First-principles data

NiMoP (Pnma) | DFT (r2SCAN) | plasma energy ħω_p 3.14 eV | root-mean-square Fermi velocity 2.57 ×10⁵ m/s | ρλ 13.4 ×10⁻¹⁶ Ω m² | lowest Drude plasma frequency 3.04 eV | maximum Drude plasma frequency 3.21 eV | figure of merit ρλ along the optimal transport axis 12.4 ×10⁻¹⁶ Ω m²
CrV(P2O7)2 (P1) | r2SCAN+U shifted to the HSE06 gap | zero-frequency electronic refractive index 1.99 | high-frequency dielectric constant 3.95 | n(589 nm) 2.42 | long-wavelength refractive-index anisotropy 0.197 | birefringence at 589 nm 0.374 | direct-transition absorption onset at α = 1 × 10⁴ cm⁻¹ 1.75 eV
PtN2S2 (C2/m) | r2SCAN+rVV10 (remark: elastically unstable) | elastic tensor component C$_{46}$ 2.5 GPa
ordered Sb$_{2}$Se$_{2.25}$S$_{0.75}$ (P$\bar{1}$) | r2SCAN+rVV10 | effective electron mass in the a direction 0.18 m0 | m$_{e}$* at 5° from the (010) plane normal 1.1 m0 | m$_{e}$* (5° from c*) 3.1 m0
Sr2YCo2GaO7 (Ima2) | r2SCAN+U | Y 4d electron count per atom (filled states) 1.2 | occupied Y 4d band center relative to the valence band maximum -3.73 eV | Co 3d electron count per atom (filled states) 7.2 | occupied Co 3d band center relative to the valence band maximum -3.23 eV | Ga 4s electron count per atom (filled states) 0.5 | occupied Ga 4s band center relative to the valence band maximum -6.92 eV
Y2SnSe4 (C2/m) | r2SCAN+rVV10 | NN Y–Se separation 2.79 Å | NN Sn–Se separation 2.97 Å
SrGe$_{4}$O$_{9}$ (P321) | DFT (r2SCAN) | r2SCAN E$_{g}$ w/o SOC 4.05 eV
V$_{2}$InRb$_{3}$O$_{8}$ (P$\bar{3}$m1) | DFT (r2SCAN) | modulus of the vanadium nuclear quadrupole coupling e²Qq/h 2.40 MHz | max. NQR freq. (V) 0.515 MHz
AlLu$_{2}$Si$_{2}$ (Immm) | DFT (r2SCAN) | density of electronic states at ε$_{F}$ 0.44 per eV per atom
Pt$_{2}$Ca$_{3}$As$_{4}$ (C2/m) | DFT (r2SCAN) | mean Bader charge on calcium atoms 1.46 e | mean Bader charge on platinum atoms -1.04 e | mean Bader charge on arsenic atoms -0.57 e
NaIn2I3 (Immm) | r2SCAN+rVV10 | average volume per atom 38.3 A^3/atom
CsCuS4 (P212121) | r2SCAN+rVV10 | electron band mass 2.10 m0
SOCl$_{2}$ (P2$_{1}$/c) | r2SCAN+rVV10 | effective electron mass in the b direction 2.8 m0 | electron mass in a direction 3° away from the perpendicular to the b–c plane 3.9 m0 | electron effective mass at 3° from the c axis 16 m0
CuAgF$_{3}$ (C2/m) | hybrid DFT (HSE06) | largest sphere-integrated Cu moment magnitude 0.81 μ_B
Ac3Cu2CoO9 (P-3m1) | r2SCAN+U | density of electronic states at ε$_{F}$ 0.053 per eV per atom
AuPdTi$_{3}$ (I4mm) | DFT (r2SCAN) | plasma energy ħω_p 2.86 eV | root-mean-square Fermi velocity 3.12 ×10⁵ m/s | ρλ 19.8 ×10⁻¹⁶ Ω m² | lowest Drude plasma frequency 1.95 eV | maximum Drude plasma frequency 3.22 eV | figure of merit ρλ along the optimal transport axis 15.9 ×10⁻¹⁶ Ω m²
Cu$_{2}$Ca$_{3}$Ge$_{2}$ (Pbcm) | DFT (r2SCAN) | NN Cu–Ge separation 2.52 Å | NN Ca–Ge separation 2.94 Å | NN Ca–Cu separation 2.95 Å
C$_{15}$H$_{11}$F$_{2}$NO (P$\bar{1}$) | r2SCAN+rVV10 | m$_{e}$* at 3° from the (010) plane normal 3.9 m0 | conduction-band effective mass at 11° from the a axis 6.9 m0 | m$_{e}$* (11° from c*) 20 m0
RuLuCa$_{2}$O$_{6}$ (P2$_{1}$/c) | DFT (r2SCAN) | E(VB) − E(VB−1) in the spin channel of the valence-band maximum 0.04 eV
AlAu$_{2}$Mg$_{8}$ (Imm2) | DFT (r2SCAN) | bulk modulus 59 GPa
RuSr$_{2}$N$_{2}$ (I4/mmm) | DFT (r2SCAN) | elastic tensor component C$_{11}$ 113 GPa | elastic tensor component C$_{12}$ 45.8 GPa | elastic tensor component C$_{13}$ 44.0 GPa | elastic tensor component C$_{33}$ 181 GPa | elastic tensor component C$_{44}$ 30.0 GPa | elastic tensor component C$_{66}$ 52.7 GPa
Pd$_{7}$ScSr$_{2}$P$_{3}$ (I$\bar{4}$m2) | DFT (r2SCAN) | average Bader volume per Sr atom 16.8 Å³ | average Bader volume per Sc atom 10.2 Å³ | average Bader volume per Pd atom 19.2 Å³ | average Bader volume per P atom 17.9 Å³
Cs5P2Br2 (Cmce) | r2SCAN+rVV10 shifted to the HSE06 gap | zero-frequency electronic refractive index 2.01 | high-frequency dielectric constant 4.05 | n(589 nm) 2.23 | long-wavelength refractive-index anisotropy 0.157 | birefringence at 589 nm 0.313 | direct-transition absorption onset at α = 1 × 10⁴ cm⁻¹ 2.33 eV
Zn$_{6}$PtPd$_{2}$ (C2/c) | DFT (r2SCAN) | PDOS(E$_{F}$) of palladium 4d orbitals per eV per atom of Pd 0.13 | PDOS(E$_{F}$) of platinum 5d orbitals per eV per atom of Pt 0.16 | PDOS(E$_{F}$) of zinc 3d orbitals per eV per atom of Zn 0.005